First-principles data

According to r2SCAN meta-GGA, CaPt2Al in Cmcm has a ΔE_f of -0.99 eV per atom. At the r2SCAN meta-GGA level, ScNi4P3 in P4/mmm shows a ΔE_f of -0.83 eV per atom. At the r2SCANh level, Sr16PbBi7PtSc7O48 in P-1 shows a ΔE_f of -2.56 eV per atom. According to r2SCANh, Mg16IrAs7N24 in Pm has a ΔE_f of -0.59 eV per atom. At the r2SCAN+rVV10 level, K2MgGeTe4 in I-42m shows a ΔE_f of -0.85 eV per atom. According to HSE06 hybrid DFT, Ba3Cu2Sc2O5Te2 in I4/mmm has a ΔE_f of -2.46 eV per atom. According to r2SCAN meta-GGA, Rb4Sr4BiV3O16 in P1 has a ΔE_f of -2.57 eV per atom. At the HSE06 hybrid DFT level, RbKGa2O4 in I-4 shows a ΔE_f of -1.88 eV per atom. At the r2SCAN meta-GGA level, Bi8Sc7Ir(BO3)16 in R-3 shows a ΔE_f of -2.52 eV per atom. According to r2SCAN meta-GGA, Rb6Al3H4F11 in P-42m has a ΔE_f of -2.65 eV per atom. According to r2SCAN meta-GGA, Sc2GeSe in P63/mmc has a ΔE_f of -1.41 eV per atom. According to GGA-PBEsol, Sc3Ni7B2 in P63/mmc has a ΔE_f of -0.59 eV per atom.